Computed values

Within r2SCAN shifted to the HSE06 gap with spin–orbit coupling, AgAsSe2 [#156] is found to have a calculated energy difference ΔE (absorption onset minus band gap) of 0.10 eV, a direct absorption onset at α = 10 μm⁻¹ of 1.20 eV, a coefficient of direct absorption for 589 nm light of 39 per μm and a η_max of an ideal 0.5 μm thick solar cell (direct transitions only) of 10.0 %. In2Sn3S7 [#11] was studied in HSE06 hybrid DFT, where its calculated bandgap energy equals 1.0 eV. Within r2SCAN meta-GGA, MgCrIr2 [#123] is found to have a ρλ figure of merit along the worst transport axis of 130 ×10⁻¹⁶ Ω m². SrCa2Mg2In2 [#166] was studied in r2SCAN meta-GGA, where its minimum Mg–In interatomic distance equals 2.95 Å, its minimum Ca–In interatomic distance equals 3.28 Å and its minimum Sr–Mg interatomic distance equals 3.66 Å.